Crystal & Space group & System & Method & Remark & Result \\
\hline
4H-SiC & P63mc & interstitial Zn, 4H polytype, charge +2, no free-carrier scattering, 1e20 defects/cm³, averaged over directions & HSE06 (partly with r²SCAN force constants) + T-matrix and Boltzmann transport & the same calculation in r2SCAN missed its lab check on dopants that give free carriers; the defect's scattering is probably a little low & reduction of the lattice thermal conductivity at 300 K 62 %; added thermal resistivity at 300 K 3.4 m K/kW \\
stepped Si(001)-(2×1) with rebonded SB steps, H-terminated except at the reaction site & - & reaction SiH2Cl2(g) → SiHCl2* + H* (dissociative adsorption) at two neighbouring rebonded atoms at a step's foot (bare Si and bare Si), 4.73 nm² cell & rev-vdW-DF2//r²SCAN+rVV10 & r2SCAN+rVV10 missed its lab check on barriers; a barrierless path may exist & activation barrier (from the adsorbed state) -0.08 eV; transition-state energy (relative to the separated reactants) -0.48 eV; reverse barrier 2.17 eV; overall barrier (largest rise from any state to a later one) 0.00 eV \\
reaction cyclo[C(CC)CCHCHCH]* → cyclo[CCCHCHCH]* + C2* on Al/Ir-terminated IrAl(110) & - & - & harmonic transition-state theory on RPBE//rev-vdW-DF2 & a much lower path may exist & log10 of the forward rate constant in s⁻¹ (200 °C) -4.0; log10 of the forward rate constant in s⁻¹ (300 °C) -1.0; log10 of the forward rate constant in s⁻¹ (400 °C) 1.1; log10 of the backward rate constant in s⁻¹ (300 °C, per site at unit coverages) 0.5 \\
HfBr$_{4}$ on amorphous Si$_{2}$N$_{2}$O with NH$_{2}$, OH and NH surface densities of 1.7, 3.4 and 3.4 nm⁻² & - & coverage 0.85 per nm², intact & r²SCAN+rVV10 & one small patch, and a learned potential made the glass; the surface is metastable, as it has a lower form & net Bader charge on the adsorbate -0.08 e; vacuum level shift on adsorption 1.18 eV \\